First-principles data

Sn2AuAgSb2 (space group P-4m2, #115) by DFT (LDA) (remark: doubtful: it includes the strain energy of another functional's geometry) -> energy of mixing from AgSnSb and AuSnSb in the F-43m structure 1.399 meV/atom